Computed values

formula & space group & system & theory & enthalpy relative to the Immm phase [meV per atom] \\
\hline
cesium peroxide & #216 & 1 GPa & MACE-MPA-0 (machine-learned potential) & 535.5 \\